Calculated properties

DFT (r2SCAN) gives the Ti₄RuPd(110) surface (space group P4/mmm) (6.5 Å thick film) a workfunction of 4.17 eV.
PET-MAD-S 1.6+D3(BJ) (machine-learned potential) gives a Te-for-Se substitution (3-fold site) in laitakarite (Bi₄Se₃) (space group R3̄m) (1/12 substitution) a substitution energy E_sub of 0.21 eV.
hybrid DFT (HSE06) predicts that Ba₂SiTeS₃ (space group Cc) (remark: doubtful: it includes the strain energy of another functional's geometry) has an E_f of -1.62 eV atom⁻¹.
optB88-vdW predicts that the Hf₂AlB₆(101̄0) surface (space group P6/mmm) (13.9 Å thick film) has a calculated VBM–CBM gap of 0.00 eV.
Hartree-Fock gives neutral H in an interstitial position in Zn₃STe₂ (space group P6₃mc) (36 atoms per supercell) a M_tot per cell of 1 Bohr magnetons and a largest on-site spin moment of 0.166 Bohr magnetons.
DFT (r2SCAN) gives the Ti₈Al(001) surface (space group I4/mmm) (7.9 Å thick film) an average nearest-neighbor distance of 2.744 Å, a height difference between the highest and lowest nuclei in the film of 5.988 Å and a min. internuclear distance of 2.729 Å.
SCAN gives a neutral Ti vacancy defect (site 4 of 5) in Ti₅Al₁₁ (space group P4mm) (32-atom cell, Ti-rich growth conditions) (remark: doubtful: it includes the strain energy of another functional's geometry) a formation energy E_f of 2.02 eV.
PET-OMat-S (machine-learned potential) gives a Pb-for-Au substitution in purple plague (AuAl₂) (1/16 substitution) a substitution energy E_sub of 2.44 eV.
hybrid DFT (HSE06) predicts that a Cd-for-In substitution in Pt₉ZnIn₂ (space group P4/mmm) (1/4 substitution) has a density of states N(E) averaged over approximately EF ± 0.4 eV of 0.587 states/eV per atom.
DFT-PBEsol gives the NiAs-type NiPo(101̄0) surface (7.2 Å thick film) (remark: doubtful) a density of states N(E) averaged over approximately EF ± 0.2 eV of 0.690 states/eV per atom.
DFT (r2SCAN) gives the CuGe₂As₃(100) surface (space group Imm2) (4.0 Å thick film) a surface energy per unit area of 0.57 J m⁻².
hybrid DFT (HSE06) gives PtAg₄Cu₃ (space group Pmmm) (remark: doubtful: it includes the strain energy of another functional's geometry) an E_f of 0.03 eV atom⁻¹.
BEEF-vdW gives a neutral N interstitial in Ti5O (space group C2/c) (36-atom cell) a density of states N(E) averaged over approximately EF ± 0.4 eV of 0.859 states/eV per atom.
hybrid DFT (HSE06) gives SrPb₂O₂Br₂ (space group P1̄) a calculated VBM–CBM gap of 3.37 eV.
DFT-PBEsol gives SnGe5Se3Te3 (space group Cm) (remark: doubtful: the gap is so narrow that the bands may be crossed or inverted) a calculated VBM–CBM gap of 0.14 eV.
PET-OMat-S (machine-learned potential) predicts that the (100) surface of Cs5HBr4 (space group I4/mmm) (10.1 Å film) has a surface energy per unit area of 0.14 J m⁻².